- TiGeSi(010) surface (space group Fdd2), thickness t = 8.6 Å: GGA-PBEsol density of states within about 0.2 eV of the Fermi level 0.886 states/eV per atom
- PdAu3(100) surface (space group I4/mmm), thickness t = 6.1 Å: r²SCAN density of states within about 0.2 eV of the Fermi level 0.331 states/eV per atom
- AuAl (space group P21/m), (100) surface, 6.4 Å film: GGA-PBE (remark: doubtful) density of states within about 0.2 eV of the Fermi level 0.378 states/eV per atom
- CaGa2, (10-10)-cut slab, about 8 Å thick, with indium in place of the outermost gallium: LDA (remark: doubtful) density of states within about 0.2 eV of the Fermi level 0.546 states/eV per atom
- CoCuAl, (100)-cut slab, about 7 Å thick, with tin in place of the outermost aluminum: GGA-PBE (remark: doubtful) density of states within about 0.2 eV of the Fermi level 0.875 states/eV per atom, spin polarisation near the Fermi level -17.44 %, largest spin moment on one atom 1.309 μB
- α-TiO (space group C2/m), (010) surface, 6.2 Å film: GGA-PBEsol density of states within about 0.2 eV of the Fermi level 0.407 states/eV per atom
- MgAl4(10-11) surface (space group R-3m), thickness t = 5.0 Å: LDA (remark: doubtful) density of states within about 0.2 eV of the Fermi level 0.471 states/eV per atom
- pyrite palladium diselenide(001) surface, thickness t = 12.4 Å: GGA-PBEsol (remark: doubtful) density of states within about 0.2 eV of the Fermi level 0.497 states/eV per atom
- Ta2V (space group I4/mmm), (110) surface, 6.7 Å film: GGA-PBEsol density of states within about 0.2 eV of the Fermi level 1.304 states/eV per atom
- FeCoNi(100) surface (space group I4mm), thickness t = 3.7 Å: revPBE density of states within about 0.2 eV of the Fermi level 1.135 states/eV per atom, spin polarisation near the Fermi level -72.82 %, largest spin moment on one atom 2.943 μB
- Hf3CN2(100) surface (space group C2/m), thickness t = 9.7 Å: GGA-PBE density of states within about 0.2 eV of the Fermi level 0.455 states/eV per atom
- W2CSi(11-20) surface (space group P-6m2), thickness t = 5.9 Å: r²SCAN density of states within about 0.2 eV of the Fermi level 0.455 states/eV per atom